interstitial H near SiO2 on Si-strained Si0.75Ge0.25(110) (0.6 Å into the Si0.75Ge0.25 from interface 2, bonded to 1 O at charge +1, bonded to 1 Si at charge -1) was studied in HISS (remark: one site in one model; a metastable level in HSE06; its depth differs with its charge; the same calculation in HSE06 missed its lab check), where its thermodynamic charge transition level ε(+1/0) referenced to the Si0.75Ge0.25 valence band maximum equals 1.10 eV.